DFT results

optB86b-vdW predicts that orthorhombic Ga2In2STe3 (Cmmm, #65) (remark: doubtful: it includes the strain energy of another functional's geometry) has an energy per atom referenced to the Fmm2 atomic arrangement of -2.069 meV per atom.
DFT-HSE06 predicts that monoclinic Cu2HgS2Se2Sn (C2, #5) (remark: doubtful: it includes the strain energy of another functional's geometry) has an energy per atom referenced to the Fmm2 atomic arrangement of 8.158 meV per atom.
DFT-HSE06 predicts that CuAu3Ag2In4Sn2 (Amm2) (remark: doubtful: it includes the strain energy of another functional's geometry) has an energy per atom referenced to the Fmm2 atomic arrangement of 3.492 meV per atom.
DFT-HSE06 gives orthorhombic HgLi2S2Se2Si (Aem2, #39) an energy per atom referenced to the Fmm2 atomic arrangement of 4.842 meV per atom.
DFT-PBEsol predicts that monoclinic Cu2GeHgSe2Te2 (C2, #5) has an energy per atom referenced to the Fmm2 atomic arrangement of 0.151 meV per atom.
AM05 predicts that monoclinic Ag2GaSbTe4 (C2, #5) (remark: doubtful: it includes the strain energy of another functional's geometry) has an energy per atom referenced to the Fmm2 atomic arrangement of 6.083 meV per atom.